Computed values

When K3(SeO4)F (I4/mcm, tetragonal) is calculated with r²SCAN, the shear modulus is 19.2 GPa, the Young's modulus is 48.1 GPa, the Poisson ratio is 0.25, the density is 3.06 g/cm³, the hydrostatic bulk modulus is 31.9 GPa and the universal anisotropy index is 0.32.
When C18H26N2O14S2 (P-1) is calculated with r2SCAN+rVV10, the electron mass (at 14° from [110]) is 4.8 m_e and the electron mass (at 19° from a) is 14 m_e.